hydroxylated bixbyite In₂O₃(111) with 3.4 bridging OH/nm², reaction O-H* + InMe3 → O-InMe2* + CH4 (first ligand exchange), slab model with a 1.78 nm² lateral cell by RPBE//r2SCAN+rVV10 (remark: r2SCAN+rVV10 missed its lab check on barriers) → energy barrier measured from the adsorbed state 0.44 eV, transition state energy with respect to the isolated reactants 0.43 eV, barrier for the back reaction out of an intermediate 1.21 eV, effective energy barrier including the desorption step (largest climb from any state to any later state) 0.47 eV
Langmuir–Hinshelwood reaction between MoO₂(NH₂)Br₂* and H* giving MoO₂(NH₂)Br* and HBr* on Mo/N-terminated beta-Mo₂N(001) by rev-vdW-DF2 (remark: this method missed its lab check; a much lower path may exist; only an estimate, as no saddle converged) → activation energy relative to the separately adsorbed reactants 1.80 eV
clean Mo(110), reaction C4H9S* + H2O → BuSH + OH* at a full inhibitor layer of butanethiol (bound by BuSH → C4H9S* + ½ H2; 5.9 per nm²), 1.54 nm² of surface per supercell by r2SCAN+rVV10 (remark: this method missed its lab check on layers' densities and losses; a higher saddle may lie on the way) → TS energy relative to separated reactants 0.50 eV, largest barrier from any local minimum along the path 0.42 eV
GaMe3 adsorbed on bare wurtzite ZnO(10-10), intact molecule, surface coverage 0.75 nm^-2 by rev-vdW-DF2//r2SCAN+rVV10 (remark: not checked against measurements; partly dissociated, with a bond stretched by over 18%) → energy of adsorption, negative when adsorption is favorable -1.48 eV
single Sn atom on bicrystalline freestanding monolayer h-BN, 21.8° tilt boundary, 5-7 ring structure with N-N bonds by rev-vdW-DF2 on r2SCAN+rVV10 geometries (remark: not checked against measurements) → crossing barrier from the upper face to the lower face, with the landed adatom as initial state 4.06 eV, through-layer migration barrier for an atom landing on the lower face, relative to its landing site 4.06 eV
the aqueous reaction HF + B(OH)2(NHSiH3) → SiH3(NH2) + BF(OH)2, undissociated molecules at 1 mol/L in pure water, no explicit solvent by DLPNO-CCSD(T)/CBS//B3LYP-D4 plus ωB97M-V/SMD solvation (remark: ωB97M-V favors borates' fluorination far too much, to judge by measurements; the continuum hydrates HF too weakly) → Gibbs free energy of reaction at 25 °C -38.1 kJ/mol
aqueous cleavage of the Si-O bond of Si(CH2SiH3)(OH)2-OSiH3 (a cluster model of a low-k film or a silane's monolayer) by HF with H3O⁺, associative mechanism, 3 additional explicit waters, preformed etchant complex at 1 mol/L by LC-ωPBE-D3(BJ)/SMD//B3LYP-D4 (remark: this method missed its lab check; in ωB97M-V/SMD it lies below a neighboring minimum, so is no barrier from that side) → free energy of the hydrogen-transfer transition state TS2 with respect to the isolated reactants at 25 °C 31.1 kJ/mol, TS4 Gibbs energy ΔG referenced to the separate reactants at 25 °C (transfer of hydrogen) 44.1 kJ/mol, ΔG(TS5, Si-O breaking) at 25 °C relative to separated reactants 49.7 kJ/mol
a bilayer of α-In2Se3-type In2S3 (fourfold side up) on α-In2Se3-type In2S3 (fourfold side down) in AbBcA CaBbC stacking, sites lettered from the bottom, anions in capitals by optB86b-vdW (remark: not checked against measurements) → vacuum-aligned VBM (upper-side vacuum) -5.635 eV, E_CBM w.r.t. the vacuum above the top surface -4.666 eV
polar orthorhombic (Pca21) ZrO2 with In on 12.5% of the cation sites and Nb on 12.5% of the cation sites, stress-free, one quasi-random Zr24In4Nb4O64 cell by DFT (PBEsol) (remark: not checked against measurements) → VRH bulk modulus 180 GPa, shear modulus (Voigt–Reuss–Hill average) 94 GPa
gas-phase ion-pair formation e⁻ + InMe2(StBu) → InMe2⁺ + StBu⁻ + e⁻ by ωB97M-V//ωB97X-D3(BJ) (remark: not checked against measurements) → thermochemical threshold at 0 K 7.00 eV
BN adsorbed on the Al-terminated (110) surface of γ-TiAl by optB88-vdW//rev-vdW-DF2 (remark: the same calculation in rev-vdW-DF2 missed its lab check) → formation energy w.r.t. BH₃(g) + NH₃(g) + H₂(g) -1.51 eV
NbOI₂-type NbOCl₂ monolayer, at +4% strain along the metal-oxygen chain axis with the other axis held, uniform polarization reversal at fixed lattice by DFT (PBEsol) (remark: not checked against measurements) → switching barrier 179.47 meV per 8-atom cell
SiPh(OMe)3 adsorbed on amorphous SiO2 with 4.1 Si-CH3 per nm², coverage 0.69 per nm², intact by r2SCAN+rVV10 (remark: not checked against measurements; one small patch, and a learned potential made the glass) → energy of adsorption, negative when adsorption is favorable -0.86 eV
bare Si0.5Ge0.5(100), with buckled dimers (p(2×2)), surface Ge atom (bonded to 3 Si, and to Al of the adsorbate; 0.3 Å below the adsorbate-free surface's top heavy atom) beside reacted AlMe3 (split into C2H6Al (on Ge and Si) and CH3 (on Si)), coverage 0.82 per nm² by r2SCAN ΔSCF on r2SCAN+rVV10 geometries (remark: its lab check passed, but had no case like this; one random arrangement of the alloy; a 3p hole stands in for the 3d one; other products may be lower) → Ge 3d5/2 XPS binding energy referred to the vacuum level of the surface before adsorption and calibrated to a single measured peak 33.87 eV, Ge 3d5/2 chemical shift referenced to the substrate's own Ge 3d5/2 line -0.04 eV, Ge 3d5/2 XPS shift due to initial-state effects, measured from the substrate's own peak -0.06 eV, relaxation contribution to the Ge 3d5/2 chemical shift with respect to the substrate peak 0.02 eV
Be + Y system (two neutral atoms in free space), head-on impact, CM-frame energies, lowest electronic state obtained by scalar-relativistic CCSD(T) (remark: not checked against measurements; less sure, as one determinant describes the pair poorly) → minimum approach distance at an energy of 3 eV 1.779 angstrom, minimum approach distance at an energy of 10 eV 1.358 angstrom
reaction CrOBr₂(g) → CrOBr(g) + Br(g) by ωB97M-V//ωB97X-D3(BJ) (remark: not checked against measurements) → ΔE_diss(0 K) 2.84 eV
amorphous In-Ga-Zn oxide (In:Ga:Zn = 1:1:2), O atom (neighbours Zn at 1.90 Å (which has 4 O), Zn at 1.93 Å (4 O), In at 2.14 Å (5 O)), defect-free, quenched sample 5 by r2SCAN ΔSCF (remark: not checked against measurements; a learned potential made the glass) → O 1s XPS binding energy shift vs. the mean over O atoms in the defect-free film -0.95 eV
H-covered AlN(101̄0) at a coverage of 13.0 H atoms/nm², starting from the clean surface, periodic surface cell, 0.93 nm² in area by RPBE//r2SCAN+rVV10 → shift of the vacuum level from the unmodified surface, relative to the potential deep in the slab 1.14 eV
the gas-phase abstraction WO2Cl2 + H → WO2Cl + HCl by ωB97M-V//ωB97X-D3(BJ) (remark: this method missed its lab check on activation energies; strong spin-orbit coupling is left out) → Δ‡H at 298 K (doublet PES, referenced to separated reactants) 11.0 kJ/mol
amorphous Si3N4 with 4.3 NH2 and 4.3 NH per nm², etch step (*N)3SiF + H2O(g) → (*N)2SiF(OH) + *NH (H2O breaking the Si-N back bond), at a site where one Si atom starts bonded to F at 1.59, N at 1.73, N at 1.76, N at 1.78 Å, 1.16 nm² cell by rev-vdW-DF2//r2SCAN+rVV10 (remark: not checked against measurements; its edge-sharing tetrahedra may be unusually reactive; one patch of a glass that a learned potential made; one site of one small amorphous model; the surface is metastable, as it has a lower form) → reaction energy from the separated reactants to the product -1.45 eV
clean W(110), reaction Ru(EtCp)2 → Ru(EtCp)* + EtCp* (Ru(EtCp)2 = bis(ethylcyclopentadienyl)ruthenium) at a full inhibitor layer of pyridine (bound by pyridine → C5H4N* + ½ H2; 4.7 per nm²), 1.48 nm² supercell, gas pressure 10 Pa by transition-state theory on r2SCAN+rVV10 (remark: not checked against measurements; from a constrained structure, not a true saddle; the inhibitors move aside, over an unknown barrier; with estimated vibrations) → log10 of the prefactor of the reaction from the adsorbed state in s⁻¹ at 250 °C 12.6, decadic logarithm of the rate coefficient in s⁻¹ for reaction out of the adsorbed state at 250 °C -67.1
hydrogenated amorphous silicon carbide (a-SiC:H, 42 at.% H, Si₄₀C₄₄H₆₀ cell), reaction Si-Si + NH3 → Si-NH2 + H-Si of one molecule with one Si-Si bond, at a representative 2.21 Å Si–Si bond, attacked Si coordinated by 1 H, 2 C and 1 Si, leaving Si by 3 C and 1 Si at 88°, 100° and 115° to the bond by rev-vdW-DF2 on r2SCAN+rVV10 geometries (remark: the same calculation in r2SCAN+rVV10 missed its lab check on reaction energies; the glass is a bond-switching model; other bonds change too; the attacked bond doesn't fully break) → energy change on reaction, starting from the free gas and the gas-free glass (negative when favoured) 1.24 eV
the reaction SiHI3* → SiHI2* + I* on Co/Si-terminated CoSi(100) by harmonic transition-state theory on RPBE//rev-vdW-DF2 (remark: an adsorbate has partly split; the barrier may be too low, as DFT didn't follow the whole path; it probably has a faster way to split) → log10 of the forward rate constant in s⁻¹ at 200 °C 10.4, log10 of the forward rate constant in s⁻¹ at 300 °C 10.8, log10 of the forward rate constant in s⁻¹ at 400 °C 11.0
gas-phase reaction TiCp(OMe)3 + HF → TiCpF(OMe)2 + MeOH by r2SCAN-D4//PBE0-D3(BJ) (remark: not checked against measurements) → reaction enthalpy at 298 K -48.8 kJ/mol